Formula & Space group & System & Method & Coherence fraction κ$_{C}$/κ$_{L}$ at room temperature (r2SCAN+U, BTE, one element's mass changed) [%] & Relative contribution of four-phonon processes to the scattering of heat-carrying modes at room temperature, from the r²SCAN+U Boltzmann transport equation with the atomic mass of one element modified [%] & Mean free path Λ$_{50}$ at which the normalised cumulative κ$_{lat}$ reaches 0.5 (r²SCAN+U BTE, one element's mass modified, T = 300 K) [nm] & κ$_{lat}$(300 K) along the a axis from the BTE with r2SCAN+U force constants and mass substitution on one element [W/mK] & b-axis κ$_{L}$ at room temperature (r2SCAN+U, phonon BTE, one element's mass altered) [W/mK] & Phonon thermal conductivity in the c direction at room temperature from the BTE with r2SCAN+U force constants and an artificial mass for one element [W/mK] \\
\hline
orthorhombic GaVO$_{4}$ (gallium vanadate) & Cmcm & temperature: 300, mass of: Ga, mass: 52.0 & Boltzmann equation in r²SCAN+U, with Ga's mass set to 52 & 2.74 & 3.6 & 46.4 & 16.47 & 12.58 & 11.73 \\